Simulation summary

Within r2SCAN+rVV10, a ferroelectric Pca2_1 Hf0.5Zr0.5O2(001) film sandwiched between Ti-terminated TiN(111) electrodes under short-circuit conditions (8 cation planes thick, ordered alloy, rock-salt TiN strained to fit the film, single domain, polarization counted from cubic fluorite, with Ga in place of all the outermost cations and 1/2 O removed for each outermost cation at its top interface, polarized toward the top interface) (remark: not checked against measurements; an interface reacted) is found to have an electric field across the film thickness (negative when opposing the polarisation) of 3.4 MV/cm.